First-principles data

When molybdenum dinitride (MoN$_2$) in P6$_3$/mmc (under uniaxial strain of +0.8% in the [1$\bar{1}$00] direction) is calculated with PBEsol+DMFT, the maximum PM-phase persistent d-shell moment is 0.064 Bohr magnetons and the largest unscreened (instantaneous) d-shell local moment is 1.669 Bohr magnetons.
When KBaI$_3$ in Cmcm is calculated with PBEsol, the electron effective mass is 0.72 mₑ.
We ran r2SCAN on Ba$_2$MgSeO$_6$ in Fm$\bar{3}$m and found that its lowest zone-center optical phonon frequency (negative if imaginary) is 138.8 1/cm, its isotropic average of the lattice thermal conductivity tensor at room temperature is 8.450 W/mK and its average lattice thermal conductivity of the isotopically pure crystal at room temperature is 8.534 W/mK.
We ran PBEsol on Li$_3$ScAs$_2$ in P$\bar{3}$m1 (lattice parameters set to Li$_3$GdAs$_2$ values) and found that its lowest zone-center optical phonon frequency (negative if imaginary) is 111.4 1/cm.
When CsRb$_3$AuI$_2$Cl in Pm is calculated with SevenNet-l3i5+D3(BJ) (machine-learned potential), the polycrystalline shear modulus in the Voigt-Reuss-Hill approximation is 4.85 GPa, the Hill-averaged Young's modulus is 12.96 GPa, the largest normal-mode wavenumber at the simulation cell's Brillouin-zone center is 111.6 1/cm, the mixing energy relative to Rb$_4$AuI$_2$Cl and Cs$_4$AuI$_2$Cl in the P2/m structure is 0.083 meV atom⁻¹, the Voigt-Reuss-Hill Poisson ratio ν$_{VRH}$ is 0.335 and the longitudinal sound speed in the polycrystalline material is 2.203 km s⁻¹.
We ran PBEsol on Zr3HfCN3 in I4mm and found that its lowest zone-center optical phonon frequency (negative if imaginary) is 163.6 1/cm, its 300 K lattice-scattering resistivity in the basal plane is 11.39 uOhm cm, its phonon contribution to the c-axis resistivity at room temperature is 20.18 uOhm cm, its EPC constant λ is 0.534 and its mean free path of electrons at room temperature is 7.588 nm.
When V$_2$ZnPd$_5$ in I4/mmm is calculated with PBEsol, the DOS near E$_F$ (about ±0.2 eV) is 1.042 states/eV per atom, the spin polarisation in the vicinity of the Fermi level is 91.96 %, the polycrystalline shear modulus in the Voigt-Reuss-Hill approximation is 79.80 GPa, the Hill-averaged Young's modulus is 210.1 GPa, the second-order elastic constant C$_{11}$ is 315.7 GPa and the second-order elastic constant C$_{12}$ is 96.23 GPa.
We ran HSE03 on In$_3$P$_2$ in P$\bar{3}$m1 (remark: doubtful) and found that its DOS near E$_F$ (about ±0.2 eV) is 0.303 states/eV per atom.
When MgNbSb in P4/nmm is calculated with PBEsol, the DOS near E$_F$ (about ±0.2 eV) is 0.858 states/eV per atom, the direction-averaged Drude plasma frequency is 2.827 eV, the basal-plane Drude plasma energy ħω_p is 3.151 eV, the unscreened plasma frequency along c is 2.029 eV, the bulk resistivity × MFP, directional mean is 16.72 10⁻¹⁶ Ω m² and the ab-plane ρ × λ is 14.10 10⁻¹⁶ Ω m².
We ran HSE06 on Ni$_2$InAuSn$_2$ in P$\bar{4}$m2 (lattice parameters set to Cu$_2$InAuSn$_2$ values) and found that its theoretical energy gap is 0.00 eV.
We ran PBEsol on IrPdCuAl in F$\bar{4}$3m (under uniaxial strain of +0.5% in the [110] direction) and found that its V/N is 13.2 Å³/atom.
When Mg$_2$AlSi in Amm2 is calculated with r2SCAN, the V/N is 19.9 Å³/atom.
When CaZnO$_2$ in P$\bar{4}$m2 is calculated with r2SCAN+rVV10, the hole conductivity effective mass (directional harmonic mean) is 3.195 mₑ.
In experiments on Cu2CdSnSe4 (I-42m), the band gap is 0.89 eV (tetragonal). When stannite copper cadmium tin selenide in I$\bar{4}$2m is calculated with HSEsol, the theoretical direct band gap is 0.659 eV.
We ran PBEsol on Hf$_2$V$_2$C$_3$N in Pmmm and found that its DOS near E$_F$ (about ±0.2 eV) is 0.397 states/eV per atom, its polycrystalline shear modulus in the Voigt-Reuss-Hill approximation is 189.5 GPa, its Hill-averaged Young's modulus is 458.5 GPa, its Voigt-Reuss-Hill Poisson ratio ν$_{VRH}$ is 0.210, its longitudinal sound speed in the polycrystalline material is 7.182 km s⁻¹ and its S-wave velocity of the polycrystalline material is 4.352 km s⁻¹.
We ran PBEsol on Ta$_5$NbC$_3$ in P3m1 and found that its V/N is 13.6 Å³/atom.